Computed values

With r²SCAN, we obtain for GaAl4Sb5 (Imm2) a mass density of 4.45 g cm⁻³, an energy relative to competing phases of 2 meV/atom and a cohesive energy E_c of 3.25 eV per atom.
With r²SCAN, we obtain for spinel MgSc2Se4 a mass density of 4.09 g cm⁻³, an energy relative to competing phases of -6 meV/atom and a cohesive energy E_c of 4.67 eV per atom.
Calculations on Zn2Si2AsP3 (No. 5) with r²SCAN yield a mass density of 3.78 g cm⁻³, an energy relative to competing phases of 4 meV/atom and a cohesive energy E_c of 3.53 eV per atom.
Calculations on NiAsO3 (No. 162) with r²SCAN+U yield a mass density of 4.80 g cm⁻³ and an energy relative to competing phases of 89 meV/atom.